Crystal; Symmetry; Case; Functional; Remark; Result
AlBrI on Al-terminated γ-TiAl(110); -; -; rev-vdW-DF2; this method missed its lab check; reaction energy to form it from solid aluminum and gaseous HBr, HI and H2 -3.63 eV
gas-phase reaction Pt(CH3)2(cod) → Pt(cyclo[CH2CH2CHCHCH2CHCHCH])(CH3) + CH4; -; cod: 1,5-cyclooctadiene; PBE0-D3(BJ); not checked against measurements; "molar enthalpy of reaction at 298 K 105.7 kJ mol⁻¹; ΔS_rxn (298 K, 1 bar) 160 J/(mol K)"
ionizing collision of an electron with a free TiFCl3 molecule producing TiFCl2 + Cl⁺ + 2e; -; -; CCSD(T)//ωB97X-D3(BJ); "not checked against measurements; some of this molecule's thresholds have a large triples correction"; reaction threshold energy from thermochemistry at 0 K 16.87 eV
gaseous P(OMe)⁺; -; doublet, cation of: methoxophosphorus; ωB97X-D3(BJ); -; "zero-point vibrational energy 1.154 eV; lowest harmonic wavenumber ν̃_min 126 cm-1; largest harmonic wavenumber 3235 cm-1"
Co (cobalt metal); P6_3/mmc, hexagonal; (0001) cleavage through a layer of substitutional Cu on Co sites, copper sheet concentration 4.78/nm², equivalent to 1 in every 4 primitive planar cells, neutral supercell, split at an interlayer distance of 1.98 Å; PBEsol; not checked against measurements; ideal work of separation to form two relaxed surfaces 4.75 J/m²
gaseous BCl3(SMe2); -; name: trichloro(dimethyl sulfide)boron; ωB97M-V//ωB97X-D3(BJ); -; "Cl 3p character of the vertically ionized orbital 100 %; hole-orbital RMS radius (vertical ionisation) 2.1 Å"
gaseous GeClI⁻; -; doublet, anion of: chloroiodogermylene; ωB97X-D3(BJ); -; "ω_harm (mode 1 of 3, numbered by increasing wavenumber) 94 cm-1; ω_harm (mode 2 of 3, numbered by increasing wavenumber) 196 cm-1; ω_harm (mode 3 of 3, numbered by increasing wavenumber) 313 cm-1"
Sc_Ga + V_N complex at the (10-10)-plane 180° domain wall in wurtzite GaN; -; IDB* zigzag inversion boundary, net charge +1 on the defect, crystal coordinates (0.333, 0.667, 0) and (0.333, 0.667, -0.5) in the non-polar parent cell, defect density on the wall 1 per 99 Å², wall moving as a whole flat front; r2SCAN on r2SCAN+rVV10 geometries; not checked against measurements; energy barrier for moving the defect-free domain wall over the same wall area 3.418 eV
the reaction cyclo[C(C)CCHC(CC)CHCH]* → CCHC(CC)CHCHCC* on Ru(0001) precovered with 9.8 O per nm²; -; 1.02 nm² cell; optB88-vdW//rev-vdW-DF2; the same calculation in rev-vdW-DF2 missed its lab check on clean surfaces' barriers; coverage-induced shift of the transition-state energy from its clean-surface value, both relative to the gas phase 3.65 eV
Ta(NtBu)(NEt2)3 adsorbed on W(110), with half a layer of O in threefold hollows (2×1); -; adsorbed without dissociation, 0.59/nm²; rev-vdW-DF2; not checked against measurements; binding energy to the surface (negative if bound) -1.27 eV
fluorine substituting for oxygen in amorphous indium gallium zinc oxide (In:Ga:Zn = 1:2:1); -; at an O site originally bonded to Ga at 1.83 Å, Zn at 1.91 Å, Ga at 1.97 Å; DD-PBE0; "a learned potential made the glass; not checked against measurements; one site in one model; may include the glass's own relaxation; the ion has left its site, so it's more like an interstitial near a neutral vacancy"; charge-state transition level (+1/−1) under the CBM 0.00 eV
hexacoordinate site on the (100) face of ScF3; -; reaction Sc(CH3)2* + F* → Sc vacancy + ScF(CH3)2(g) at a top Sc atom (originally bonded to 6 F), periodic surface cell, 1.62 nm² in area; HSE06-D3(BJ)//r2SCAN+rVV10; "not checked against measurements; includes a rearrangement of the surface; the vacancy's form may be peculiar to r2SCAN+rVV10"; etch product desorption energy 4.68 eV
wurtzite AlN; P63mc; interstitial N, charge -1, atom: N with 1 N at 1.51 Å and 4 Al at 1.75 to 2.03 Å, part of the defect; HSE06 ΔSCF on r2SCAN geometries; such values missed their lab check; N 1s BE shift vs. pristine crystal -0.49 eV
surface reaction CHCHCH(a) → C2H2(a) + CH(a) over Si-terminated IrSi(011) (axes b < a < c); -; -; optB88-vdW//rev-vdW-DF2; the same calculation in rev-vdW-DF2 missed its lab check; activation barrier relative to the adsorbed reactant 1.92 eV
gas-phase oxidative addition Ru(cod)(CO)2 + NH3 → RuH(NH2)(cod)(CO)2; -; cod: 1,5-cyclooctadiene; PBE0-D3(BJ)//ωB97X-D3(BJ); the same calculation in ωB97M-V missed its lab check on transition metals' reaction enthalpies; enthalpy change from reactants to products at 298 K 10.3 kJ mol⁻¹
the reaction SiI4* → SiI3* + I* on Co/Si-terminated CoSi(100); -; -; rev-vdW-DF2; "not checked against measurements; an adsorbate has partly split"; reaction energy relative to isolated adsorbed species, without coadsorbate interactions -0.12 eV
gas-phase ligand exchange between TiCl4 and Al(C2H5)3 to form Ti(C2H5)Cl3 and Al(C2H5)2Cl; -; -; ωB97X-D3(BJ); -; "R_Ti–Cl (reacting bond in reactant 1) 2.16 Å; Mayer bond order of the reacting Ti-Cl bond in the first reactant 1.20; Hirshfeld stockholder charge of the first reactant's titanium atom 0.42 e; internuclear distance of the reacting Al–C bond in the second reactant 1.96 Å; Mayer bond order of the second reactant's reacting aluminum–carbon bond 1.03; Hirshfeld charge of the aluminum atom in the second reactant 0.57 e"
lone magnesium adatom on suspended monolayer 1H-MoSe2 with a molybdenum monovacancy; -; -; rev-vdW-DF2 on r2SCAN+rVV10 geometries; the same calculation in r2SCAN+rVV10 missed its lab check; "E_b at the lowest-energy site, relative to the free atom (positive = bound) 4.26 eV; energy at the most stable site relative to an adatom on the pristine sheet -3.92 eV"
H-passivated Ge(100)-2×1 surface with H–Ge–Ge–H dimers; -; ordered monolayer of the alkyne C20H38 (Ge-H* + R-C≡CH → Ge-CH=CHR*, R = octadecyl), molecular coverage 3.13 nm⁻², 1 per periodic cell; r2SCAN+rVV10 on rev-vdW-DF2 geometries; "this kind of calculation missed its lab check; such changes were mostly too negative"; coating-induced work function change Δφ from the vacuum level shift under flat-band conditions -0.78 eV
α-trisilicon tetranitride; -; interstitial gold (Au_i); HSE06; "a lower state may be missing; spin-orbit coupling matters here, and is left out; less sure for a partly filled d or f shell; a charge may not be stable; an unsure finite-size correction; the carriers may be the host's own; the host's gap may be too narrow; this method missed its lab check"; "charge-state transition level (−3/−5) referenced to the VBM 5.93 eV; charge-state transition level (−3/−5) under the CBM 0.20 eV"
reaction in water with reactants H2SO4 and Ge(OH)3(OSiH3) and products S(O)2(OH)(OGe(OH)3) and SiH3(OH); -; purely implicit solvation in pure water, undissociated molecules at 1 M; DLPNO-CCSD(T)/CBS//B3LYP-D4 plus ωB97M-V/SMD solvation; checked against only a few measurements; change in Gibbs energy on reaction at 25 °C 7.0 kJ mol⁻¹
amorphous Al2O3 (7.2 OH/nm²) after the reaction O-H* + Ru(PhEt)(Et-chd) → O-Ru(PhEt)(Et-chd·H)*; -; reaction Ru(PhEt)(Et-chd·H)* + H2 → RuH(PhEt)(Et-chd·H)* + H* (with that H on an atom that held the fragment), 1.11 nm² of surface per supercell; r2SCAN+rVV10; "not checked against measurements; a lower path may exist; one patch of a glass that a learned potential made; the reference surface relaxed to a lower form; the slab has a lower form; the surface rearranged as it relaxed"; E_TS relative to the separated reactants 0.76 eV
e + TiF2(NH2) → NH2 + TiF2+ + 2e (dissociative ionization, gas phase); -; -; CCSD(T)//ωB97X-D3(BJ); not checked against measurements; reaction threshold energy from thermochemistry at 0 K 12.13 eV
an extra Zn atom in hydrogenated amorphous silicon nitride (SiN:H) with 20% H; -; charge 0, mean over cells; r²SCAN; the glass is a bond-switching model; "q_Bader(Zn) at the migration saddle 0.85 e; M_tot at the migration TS 0 μ_B; nearest-neighbour distance of Zn at the migration saddle point 1.76 Å; host strain energy at the saddle point of the hop 4.94 eV"